Simulation summary

Compound; Symmetry; Case; Functional; net magnetic moment change without the 4f contribution [μB]
ErCrO4; I4_122, No. 98; neutral vacant oxygen site, O-rich chemical potentials; r2SCAN+U; 2